DFT results

At the r²SCAN+rVV10 level, a neutral Sb atom on Si's site in hydrogen-terminated Si(001)-2×1 surface (periodic cell with a 2.36 nm² cross section) (remark: a state is metallic, and so sensitive to the k-mesh) shows a mean length of the Sb atom's bonds to the host (in the top atomic layer) of 2.60 Å, a mean length of the Sb atom's bonds to the host (in the third atomic layer (between the dimer rows)) of 2.59 Å, a mean length of the Sb atom's bonds to the host (in the third atomic layer (under a dimer row)) of 2.56 Å, a mean length of the Sb atom's bonds to the host (in the fourth atomic layer (between the dimer rows)) of 2.59 Å, a mean length of the Sb atom's bonds to the host (in the fourth atomic layer (under a dimer row)) of 2.54 Å and a mean length of the Sb atom's bonds to the host (in the sixth atomic layer) of 2.56 Å.